r²SCAN predicts that AgNb3O8 (Ibam) has a hole polaron level above the VBM of 1.07 eV, a hole self-trapping energy of 0.47 eV and a depth of the self-trapped hole level on O of 0.00 eV.
r²SCAN predicts that Li3VO4 (Pmn21) has a hole polaron level above the VBM of 1.79 eV and a hole self-trapping energy of 0.62 eV.